Task: estimate the transition-state theory on r2SCAN+rVV10 result for the reaction RuCpEt(CO)2 → Ru(C5H5)Et(CO)* + CO* (RuCpEt(CO)2 = dicarbonyl(cyclopentadienyl)(ethyl)ruthenium) at a full inhibitor layer of aniline (bound by aniline → C6H6N* + ½ H2; 4.5 per nm²), less one molecule per cell, on bare (100) face of TiN (1.78 nm² cell, gas at 10 Pa) (remark: not checked against measurements; from a constrained structure, not a true saddle; the product can fall back, so it assumes a further step that takes 1 s; with estimated vibrations).
Answer: log10 of the site-normalised net rate (s⁻¹) at 150 °C, parallel reactions not considered -26.1, log10 of the site-normalised net rate (s⁻¹) at 250 °C, parallel reactions not considered -24.3 and log10 of the site-normalised net rate (s⁻¹) at 350 °C, parallel reactions not considered -23.0

Task: estimate the transition-state theory on r2SCAN+rVV10 result for the reaction W-[C4H11Si]* + MoCl5 → W-MoCl4* + [C4H11Si]Cl at a full inhibitor layer of butylsilane (bound by SiH3(nBu) → SiC4H11* + ½ H2; 4.7 per nm²) on bare W(110) surface (1.48 nm² cell, gas at 10 Pa) (remark: not checked against measurements; from a constrained structure, not a true saddle; other bonds change too; the adsorbed precursor is ionized, so this holds only at about one per cell; the top is only an upper limit; the top may be a constrained point on the way into the layer; with estimated vibrations).
Answer: log10 of the site-normalised net rate (s⁻¹) at 250 °C, parallel reactions not considered 3.9, log10 of the site-normalised net rate (s⁻¹) at 400 °C, parallel reactions not considered 3.0 and log10 of the site-normalised net rate (s⁻¹) at 550 °C, parallel reactions not considered 2.2

Task: estimate the transition-state theory on HSE06-D3(BJ)//r2SCAN+rVV10 result for the reaction C5H7O2* + H2O → Hacac + OH* at a full inhibitor layer of acetylacetone (enol) (bound by Hacac + OH* → C5H7O2* + H2O; 3.3 per nm²) on amorphous HfO2 film surface with an areal OH density of 6.7/nm² (1.19 nm² cell, gas at 10 Pa) (remark: r2SCAN+rVV10 missed its lab check on layers' densities and losses; a lower path may exist; one patch of a glass that a learned potential made; the loss may only thin the layer; the saddle may be that of another motion).
Answer: log10 of the site-normalised net rate (s⁻¹) at 150 °C, parallel reactions not considered -14.4, log10 of the site-normalised net rate (s⁻¹) at 250 °C, parallel reactions not considered -11.5, log10 of the site-normalised net rate (s⁻¹) at 350 °C, parallel reactions not considered -9.5 and log10 of the site-normalised net rate (s⁻¹) at 450 °C, parallel reactions not considered -8.0

Task: estimate the transition-state theory on optB88-vdW//r2SCAN+rVV10 result for the reaction HfCp(NMe2)3 → C11H22HfN3* + H* (by C-H scission; HfCp(NMe2)3 = (cyclopentadienyl)tris(dimethylamido)hafnium) at a full inhibitor layer of benzenethiol (bound by PhSH → C6H5S* + ½ H2; 1.9 per nm²), less one molecule per cell, on bare Ru(0001) surface (1.57 nm² cell, gas at 10 Pa) (remark: not checked against measurements; an unconfirmed saddle; assumes that the H is carried off; the inhibitors move aside, over an unknown barrier; with estimated vibrations).
Answer: log10 of the site-normalised net rate (s⁻¹) at 150 °C, parallel reactions not considered 4.1, log10 of the site-normalised net rate (s⁻¹) at 250 °C, parallel reactions not considered 3.7 and log10 of the site-normalised net rate (s⁻¹) at 350 °C, parallel reactions not considered 2.2

Q: What does transition-state theory on optB88-vdW//r2SCAN+rVV10 give for the reaction MoCl5 → MoCl4* + Cl* at a full inhibitor layer of iodoethane (bound by EtI → C2H5* + I*; 2.6 per nm²), less one molecule per cell, on bare Mo(110) surface (1.54 nm² cell, gas at 10 Pa) (remark: not checked against measurements; an upper limit; its electronic state is in doubt; the inhibitors move aside, over an unknown barrier; with estimated vibrations)?
A: The log10 of the site-normalised net rate (s⁻¹) at 250 °C, parallel reactions not considered is 4.1, the log10 of the site-normalised net rate (s⁻¹) at 400 °C, parallel reactions not considered is 4.1 and the log10 of the site-normalised net rate (s⁻¹) at 550 °C, parallel reactions not considered is 4.0.

Q: What does transition-state theory on optB88-vdW//r2SCAN+rVV10 give for the reaction Mo(PhEt)2 → Mo(PhEt)* + PhEt (Mo(PhEt)2 = bis(ethylbenzene)molybdenum) on low-cristobalite SiO2(101) carrying 4.9 single (non-geminal) silanols per nm² (1.63 nm² cell, gas at 10 Pa) (remark: r2SCAN+rVV10 missed its lab check on sticking probabilities; a lower path may exist; the adsorbed product is no minimum; the products lie above the transition state)?
A: The log10 of the site-normalised net rate (s⁻¹) at 150 °C, parallel reactions not considered is -21.1, the log10 of the site-normalised net rate (s⁻¹) at 250 °C, parallel reactions not considered is -16.2, the log10 of the site-normalised net rate (s⁻¹) at 350 °C, parallel reactions not considered is -13.0 and the log10 of the site-normalised net rate (s⁻¹) at 450 °C, parallel reactions not considered is -10.7.

Task: estimate the transition-state theory on rev-vdW-DF2//r2SCAN+rVV10 result for the reaction O-H* + MoO2(acac)2 → O-MoO2(acac)* + Hacac (MoO2(acac)2 = bis(acetylacetonato)dioxomolybdenum) at a full inhibitor layer of aniline (bound by aniline + OH* → C6H6N* + H2O; 4.5 per nm²) on amorphous Al2O3 film surface with an areal OH density of 7.2/nm² (1.11 nm² cell, gas at 10 Pa) (remark: not checked against measurements; a surface atom is drawn up, over an unknown barrier; crowded by its periodic images; from a constrained structure, not a true saddle; one patch of a glass that a learned potential made; the final products' energy is unknown; the slab has a lower form; with estimated vibrations).
Answer: log10 of the site-normalised net rate (s⁻¹) at 150 °C, parallel reactions not considered -61.8, log10 of the site-normalised net rate (s⁻¹) at 250 °C, parallel reactions not considered -50.9 and log10 of the site-normalised net rate (s⁻¹) at 350 °C, parallel reactions not considered -43.4

Q: What does transition-state theory on rev-vdW-DF2//r2SCAN+rVV10 give for the reaction O-H* + Ru(tmm)(CO)3 → O-Ru(CO)3(tmm·H)* (Ru(tmm)(CO)3 = tricarbonyl(trimethylenemethane)ruthenium) at a full inhibitor layer of ethanol (bound by EtOH + OH* → C2H5O* + H2O; 3.4 per nm²) on amorphous MoO3 with 4.1 OH per nm² (a model of molybdenum's native oxide) (1.46 nm² cell, gas at 10 Pa) (remark: not checked against measurements; from a constrained structure, not a true saddle; one patch of a glass that a learned potential made; the product can fall back, so it assumes a further step that takes 1 s; with estimated vibrations)?
A: The log10 of the site-normalised net rate (s⁻¹) at 150 °C, parallel reactions not considered is -4.2, the log10 of the site-normalised net rate (s⁻¹) at 250 °C, parallel reactions not considered is -6.0 and the log10 of the site-normalised net rate (s⁻¹) at 350 °C, parallel reactions not considered is -7.1.